First-principles data

| Compound | Space group | System | Method | Remark | Result |
|---|---|---|---|---|---|
| InGa<sub>2</sub>Al<sub>2</sub>As<sub>5</sub> | I-4m2 | +1.5% uniaxial strain along [110] | MGGAC | - | calculated lowest direct bandgap 1.817 eV |
| Bi<sub>2</sub>SSe<sub>2</sub> | R-3m | - | DFT-LDA | without LO-TO splitting | maximum zone-center phonon frequency (no LO-TO splitting) 214 cm^-1 |
| Ge<sub>5</sub>Si<sub>3</sub> | Cm | - | HSE06 hybrid DFT | - | average volume per atom 22 A^3/atom |
| Rh3Hg2Sb | P-3m1 | - | HSE06 hybrid DFT | doubtful: the cell is unstable against strain in DFT | c<sub>11</sub> 225.2 GPa; c<sub>12</sub> 163.4 GPa; c<sub>13</sub> 125.4 GPa; c<sub>33</sub> 245.3 GPa; c<sub>44</sub> -0.65 GPa |